Computed values

Boltzmann equation in r2SCAN+rVV10 gives CsInSb4 (space group #5) (temperature: 300) a mean lattice thermal conductivity at 300 K by the Boltzmann equation in r2SCAN of 0.84 W/(m K), a lattice thermal conductivity in its worst direction at 300 K by the Boltzmann equation in r2SCAN of 0.40 W/(m K), a ratio of the best direction's lattice thermal conductivity to the worst's at 300 K by the Boltzmann equation in r2SCAN of 3.22, a mean width of the phonons, as a share of their frequency, at 300 K by the Boltzmann equation in r2SCAN of 2.06 % and a share of the lattice thermal conductivity that is tunnelling between modes at 300 K by the Boltzmann equation in r2SCAN of 4.23 %.
perturbation theory (r2SCAN) gives As2Te2Se (space group R-3m) (temperature: 900, bands: hse06, carriers: electrons, doping: 19) an electronic permittivity, as AMSET was given it of 33.9.
DFT (r2SCAN) gives silver metavanadate (AgVO3) (space group #69) a theoretical least direct gap of 1.29 eV.
r2SCAN+rVV10 gives the (111) surface of NbNOF6 (space group #101) (remark: may be polar) a surface energy of 0.26 J/m2.
r2SCAN+rVV10 gives ZnIrTe (space group #216) a density of 11.15 g/cm³, an energy above competing phases of 270 meV/atom, a cohesive energy of 4.01 eV/atom and a states at Fermi level of 0.44 per eV per atom.
hybrid DFT (HSE06) gives BaIn2P2 (space group #166) a theoretical least direct gap of 0.70 eV.
DD-r2SCANH gives wurtzite magnesium sulphide a theoretical band gap of 5.70 eV.
DFT (r2SCAN) gives NaCaSi4 (space group #166) a ratio of the second-greatest to the greatest of the three principal plasma energies of 1, a share of sunlight that a flat surface absorbs of 64 %, a transmittance of daylight through a film 10 nm thick of 48 %, a plasmonic quality −ε1/ε2 at 250 nm of 0.19, a reflectance at 250 nm of 52 % and a contrast of the reflectance between polarisations at 250 nm of 16 points.